DFT results

Within LDA, TiBiFe2O6 (R3, rhombohedral) (remark: not the ground state; doubtful: it includes the strain energy of another functional's geometry) is found to have a heat of formation of -1.91 eV per atom. Bi2ScAlO6 (P4/mmm) was studied in r2SCAN (remark: doubtful: it includes the strain energy of another functional's geometry), where its heat of formation equals -2.22 eV per atom. Within PBE, Al4PAs2Sb (Amm2) (remark: doubtful: it includes the strain energy of another functional's geometry) is found to have a heat of formation of -0.42 eV per atom. Within MACE-MPA-0 (machine-learned potential), InGaSeTe2 (R3m, rhombohedral) (remark: doubtful: it includes the strain energy of another functional's geometry) is found to have a heat of formation of -0.28 eV per atom.